Crystal & Case & Method & Remark & q(E_F = E_VBM), 4H-SiC [e] & Most stable charge state when E_F lies at the CBM of 4H-SiC [e] \\
\hline
interstitial H near the SiO2/4H-SiC interfaces on both polar faces & 1.6 Å into the amorphous SiO2 from interface 1, the Si face, (0001), of 4H-SiC against SiO2, bonded to 1 O at charge +1, bonded to 1 Si at charge -1 & DFT-HSE06 & one site in one model; shallow levels aren't counted; its depth differs with its charge & 1 & -1 \\